Simulation summary

With r2SCAN+rVV10, we obtain for amorphous C58B20N16Si6 (3.446 g/cc) (remark: a learned potential made the glass) an E of 684 GPa, a CN_avg of 3.98, an average bond length of 1.580 Å, a formation energy of 0.242 eV per atom and a pressure P of 31 GPa.
With r2SCAN+rVV10, we obtain for amorphous Si0.68Al0.19Zr0.13O0.95N0.64 (remark: a learned potential made the glass) a mass density (ρ) of 3.199 g/cc, an E of 143 GPa, an average cation coordination of 4.32, an average bond length of 1.797 Å and a formation energy of -2.26 eV per atom.
With r2SCAN+rVV10, we obtain for amorphous Sb18Si6Se76 (remark: a learned potential made the glass) a mass density (ρ) of 4.618 g/cc, an E of 17.4 GPa, a CN_avg of 2.39, an average bond length of 2.495 Å and a formation energy of -0.112 eV per atom.
With r2SCAN+rVV10, we obtain for amorphous Sb6Te34Se60 (at.%) (remark: a learned potential made the glass) a mass density (ρ) of 5.052 g/cc, an E of 17.1 GPa, a CN_avg of 2.17, an average bond length of 2.582 Å and a formation energy of 0.0668 eV per atom.
With r2SCAN+rVV10, we obtain for amorphous Sb36Se37S27 (at.%) (remark: a learned potential made the glass) a mass density (ρ) of 4.655 g/cc, an E of 20.2 GPa, an average bond length of 2.560 Å and a formation energy of -0.160 eV per atom.
Calculations on amorphous Si0.94Ca0.06O1.25N0.46 with r2SCAN+rVV10 (remark: a learned potential made the glass) yield a mass density (ρ) of 2.426 g/cc, an E of 92.4 GPa, an average cation coordination of 4.13, an average bond length of 1.736 Å and a formation energy of -2.37 eV per atom.
Calculations on amorphous Si0.89Al0.11O1.08N0.58 with r2SCAN+rVV10 (remark: a learned potential made the glass) yield a mass density (ρ) of 2.632 g/cc, an E of 132 GPa, an average cation coordination of 4.01, an average bond length of 1.689 Å and a formation energy of -2.22 eV per atom.
With r2SCAN+rVV10, we obtain for amorphous Si53N40O7 at 2.881 g/cm³ (remark: a learned potential made the glass) an E of 204 GPa, a CN_avg of 3.47, an average bond length of 1.873 Å, a formation energy of -0.951 eV per atom and a pressure P of 1.3 GPa.
Calculations on amorphous Si94Ca6 oxynitride with 50% N with r2SCAN with HSE06's shift (remark: a learned potential made the glass) yield a calculated Tauc band gap of 5.23 eV and a refractive index at 633 nm of 1.763.
Calculations on amorphous (ZrO2)0.667(Nb2O5)0.2(La2O3)0.133 with r2SCAN+rVV10 (remark: a learned potential made the glass) yield a mass density (ρ) of 5.456 g/cc, an E of 103 GPa, an average cation coordination of 6.51, an average bond length of 2.180 Å and a formation energy of -3.45 eV per atom.
With r2SCAN meta-GGA, we obtain for amorphous Zr50Ti30Nb20 oxide (remark: a learned potential made the glass) an ε_s of 27.0.
With HSE06 hybrid DFT, we obtain for amorphous La41Si35Al24 oxynitride with 20% N (remark: a learned potential made the glass) a calculated band gap (tail states included) of 4.29 eV.